[DFT (PBEsol)] orthorhombic Mg2PtSr [Cmcm]: formation energy = -0.6 eV atom⁻¹
[r2SCAN+SOC] tetragonal AgCuPt8 [P4/m]: formation energy = 0.0 eV atom⁻¹